Q: What does DFT (r2SCAN) give for KMnTe2 (I-4m2)?
A: The formation energy is -0.7 eV per atom.

Q: What does DFT (r2SCAN) give for Ag<sub>2</sub>B<sub>2</sub>NaPt<sub>6</sub>Y (P6/mmm, No. 191)?
A: The formation energy is -0.6 eV per atom.

Q: What does DFT (r2SCAN) give for Mn3Ge (P42/n)?
A: The formation energy is -0.1 eV per atom.

Task: estimate the DFT (r2SCAN) result for CaNb<sub>2</sub>O<sub>4</sub> (Cmm2, No. 35).
Answer: formation energy -2.9 eV per atom

Q: What does r²SCAN+rVV10 give for Mo<sub>3</sub>S<sub>31</sub>W<sub>13</sub> (R3m, No. 160)?
A: The formation energy is -0.9 eV per atom.

Q: What does DFT (r2SCAN) give for AlBiO<sub>16</sub>Sn<sub>6</sub> (C2/m, No. 12)?
A: The formation energy is -1.8 eV per atom.

Task: estimate the DFT (r2SCAN) result for CuHNi (P4/mmm, No. 123).
Answer: formation energy 0.0 eV per atom

Task: estimate the r²SCAN+rVV10 result for AlCuSe<sub>4</sub>Zn<sub>2</sub> (I-42m, No. 121).
Answer: formation energy -0.8 eV per atom

Q: What does DFT (r2SCAN) give for CsTa28Nb16Bi8 (Cmmm)?
A: The formation energy is 0.0 eV per atom.

Task: estimate the DFT (r2SCAN) result for Hg<sub>8</sub>MgS<sub>12</sub>Zn<sub>3</sub> (Fmm2, No. 42).
Answer: formation energy -0.5 eV per atom

Task: estimate the optB86b-vdW result for Au<sub>2</sub>MoNb<sub>2</sub> (I4/mmm, No. 139).
Answer: formation energy -0.2 eV per atom

Task: estimate the r²SCAN+rVV10 result for AlCLi (F-43m, No. 216).
Answer: formation energy -0.2 eV per atom

Q: What does DFT-PBEsol give for Si<sub>3</sub>Ta<sub>4</sub>V (I4/mcm, No. 140)?
A: The formation energy is -0.7 eV per atom.

Task: estimate the DFT (r2SCAN) result for Ca<sub>6</sub>Ir (R-3, No. 148).
Answer: formation energy -0.2 eV per atom

Q: What does DFT (r2SCAN) give for PaMnSi (Pnma)?
A: The formation energy is -0.5 eV per atom.

Task: estimate the hybrid DFT (HSE06) result for BaGa<sub>2</sub>Se<sub>4</sub> (Cccm, No. 66).
Answer: formation energy -1.3 eV per atom